DFT results

1. amorphous InGaZnO4 (cooled at 270 K/ps), In atom (neighbours O at 2.08, 2.16 and 2.25 Å; nearest metal Ga at 3.14 Å; 3.79 Å from the defect) with the most spin in its sphere at an O vacancy holding one H (charge 0; as H on metal; the missing O was bonded to 2 In, 1 Ga and 1 Zn; nearest metals Ga at 1.8 Å, Zn at 2.0 Å, In at 2.3 Å, In at 3.6 Å and In at 3.7 Å): r2SCAN (remark: not checked against measurements; a learned potential made the glass; this method's Ga and In couplings were 30 to 70% too small in two measured radicals; the isotropic part lacks core polarization; this form is never the stable one in HSE06) Fermi contact term for ¹¹⁵In 6181 MHz, smallest-magnitude principal value of the ¹¹⁵In hyperfine tensor 6115 MHz, principal hyperfine parameter A_ii of ¹¹⁵In (second largest in magnitude) 6119 MHz, largest-magnitude principal value of the ¹¹⁵In hyperfine tensor 6308 MHz